Simulation summary

ScIn2AlN4 in P2/m, As dopant on a N site (As_N) (next to 2 Al, 3 In and 1 Sc), 1-in-16 replacement
functional: DFT (r2SCAN)
energy of substitution: 3.14 eV

KNa2LaCl6 in R3, neutral La-on-Na antisite (La_Na) (site 2 of 2), 30-atom simulation cell, with respect to the elemental phases
functional: DFT (r2SCAN)
E_f: 1.48 eV

Al3GaSbAs3 in R3m
functional: DFT (r2SCAN)
conduction-band effective mass: 0.15 m0

Heusler ScCu2Ga in Fm-3m, (110) surface, 6.5 Å thick film
functional: HISS
WF: 4.11 eV

PdNi4, (110) film, about 8 Å thick ({210} on the underlying cubic axes)
functional: hybrid DFT (HSE06)
calculated bandgap energy: 0.00 eV

NbW3Pt2Al6 in R3m
functional: revTPSS
remark: doubtful: it includes the strain energy of another functional's geometry
excess enthalpy over a mechanical mixture of R-3m W2PtAl3 and R-3m Nb2PtAl3: -16.40 meV/atom

Mg7In in P-6m2, Sn dopant on a Mg site (Sn_Mg) (site 2 of 3), x_Sn = 2.38%
functional: hybrid DFT (HSE06)
N(E) within ~0.4 eV of EF: 0.368 states/eV per atom

Mg2RuH6 in Fm-3m, (111) surface, 11.4 Å thick film
functional: TASK
EA: 1.26 eV